Simulation summary

Si: the Si(001) surface with 1 As, 1 P and 4 H added, structure 1e5e04 was studied in PBEsol, where its E − E_initial equals -3.35 eV.
HfO2: polar orthorhombic HfO2 with 5 H added, in charge state +1, structure 65dbb6 was studied in PBEsol, where its E − E_initial equals -0.33 eV.